DFT (r2SCAN) predicts that substitutional Cd on the Sn site in SnAuNi2 in P4/mmm (1 in 8) (remark: doubtful: it includes the strain energy of another functional's geometry) has a substitution energy of 0.0 eV. MACE-MPA-0 (machine-learned potential) gives substitutional Cd on the Sn site in Sn2Ir in Fm-3m (1 in 16) a substitution energy of 0.6 eV. PET-OMat-S (machine-learned potential) gives P substituting for Se in wurtzite ZnSe in P63mc (under +2% of biaxial strain in the (0001) plane, 1 in 18) a substitution energy of 1.3 eV. MACE-MPA-0 (machine-learned potential) predicts that Ti substituting for Y in β-Y2Si2O7 in C2/m (1 in 8) has a substitution energy of 2.5 eV. DFT (PBEsol) predicts that substitutional As on the Si site in TiGeSi in F222 (1 in 12) has a substitution energy of -0.1 eV. DFT (PBEsol) predicts that substitutional Sn on the Sb site (next to 4 Ga) in Al3Ga3P4Sb2 in Pmm2 (1 in 4) has a substitution energy of 0.6 eV. DFT (LDA) predicts that substitutional Cd on the Ga site (site 1 of 3) in AlGa3In2As6 in Pm (1 in 6) (remark: doubtful: it includes the strain energy of another functional's geometry) has a substitution energy of 1.1 eV. PET-OMat-S (machine-learned potential) gives Cd substituting for In in InAl3AsSb3 in R3m (1 in 4) a substitution energy of 0.3 eV. rev-vdW-DF2 predicts that substitutional Zr on the Ti site in TiHfGe2Si2 in F222 (1 in 6) (remark: doubtful: it includes the strain energy of another functional's geometry) has a substitution energy of -0.4 eV. DFT (PBE) gives substitutional Se on the As site (site 3 of 5) in Al3Ga3As5Sb in P3m1 (1 in 15) (remark: doubtful) a substitution energy of 0.2 eV. PET-OMat-S (machine-learned potential) predicts that substitutional Ag on the Ir site in Al4CuIr in R-3m (1 in 4) has a substitution energy of 2.0 eV. SevenNet-l3i5 (machine-learned potential) gives substitutional As on the Se site (site 1 of 3) in ordered MgTe0.25Se0.75 in R3m (under -3% of biaxial strain in the (0001) plane (on the ordered crystal's own axes), 1 in 12) a substitution energy of 1.8 eV. DFT (r2SCAN) predicts that substitutional Ag on the Mg site in MgPbSe2 in R-3m (1 in 7) (remark: doubtful) has a substitution energy of 2.9 eV. DFT (LDA) predicts that substitutional P on the Se site (next to 3 Mo) in MoTaSe4 in P-6m2 (1 in 16) (remark: doubtful: it includes the strain energy of another functional's geometry) has a substitution energy of 1.2 eV. revPBE predicts that Cl substituting for C in rock-salt HfC in Fm-3m (1 in 16) (remark: doubtful: it includes the strain energy of another functional's geometry) has a substitution energy of 1.1 eV. DFT (PBE) predicts that substitutional Cl on the C site in delta-tungsten carbide (1 in 18) (remark: doubtful: it includes the strain energy of another functional's geometry) has a substitution energy of 3.9 eV. PET-OMat-S (machine-learned potential) predicts that Ge substituting for Al in AlSb in P3m1 (1 in 18) has a substitution energy of 0.8 eV. DFT (PBE) gives I substituting for Te in Zn4TeS3 in P-43m (1 in 4) a substitution energy of 0.9 eV. revPBE gives substitutional Cu on the Al site in IrAl3 in P63/mmc (1 in 36) (remark: doubtful: it includes the strain energy of another functional's geometry) a substitution energy of -0.4 eV. DFT (PBE) predicts that substitutional Sn on the Bi site in NbBiZn2N4 in Pm (under -0.75% of biaxial strain in the (010) plane (on the ordered crystal's own axes), 1 in 4) has a substitution energy of -0.6 eV. DFT (LDA) gives substitutional Ca on the Ba site in BaGe (barium monogermanide) in Cmcm (1 in 16) a substitution energy of 0.1 eV. DFT (PBE) predicts that substitutional Ga on the Sn site in Ti2CSn MAX phase (1 in 8) has a substitution energy of -0.3 eV. DFT (r2SCAN) predicts that Cl substituting for O (site 2 of 3) in CrO3 in Ama2 (1 in 24) (remark: doubtful: it includes the strain energy of another functional's geometry) has a substitution energy of 0.4 eV. rev-vdW-DF2 gives substitutional B on the Ga site in Al2Ga in P-3m1 (1 in 9) (remark: doubtful: it includes the strain energy of another functional's geometry) a substitution energy of 1.9 eV. PBE+D3(BJ) gives P substituting for S in PtSSe in P-3m1 (1 in 8) a substitution energy of 0.3 eV. DFT (PBEsol) gives substitutional Cd on the Al site in AlGa3As3Sb in Pm (1 in 4) (remark: doubtful) a substitution energy of 1.0 eV. DFT (PBEsol) predicts that substitutional As on the Te site in CdTe (cadmium telluride) (1 in 16) has a substitution energy of 1.4 eV. MACE-MPA-0 (machine-learned potential) gives substitutional O on the N site in ZrHfN in Pmn21 (1 in 8) a substitution energy of -1.6 eV. PET-OMat-S (machine-learned potential) predicts that substitutional Nb on the Ta site in TaZrTe4 in P-3m1 (1 in 4) (remark: doubtful: it includes the strain energy of another functional's geometry) has a substitution energy of -0.3 eV. WC gives substitutional Sb on the Cd site (site 2 of 2) in GaAlCdS4 in P2 (1 in 4) (remark: doubtful: it includes the strain energy of another functional's geometry) a substitution energy of 2.8 eV. DFT (LDA) gives substitutional In on the Sn site in SnHfS2Se2 in P3m1 (1 in 4) (remark: doubtful: it includes the strain energy of another functional's geometry) a substitution energy of 0.2 eV. PET-OMat-S (machine-learned potential) predicts that substitutional Au on the Co site in Co4MoTa in F-43m (1 in 16) has a substitution energy of 1.1 eV.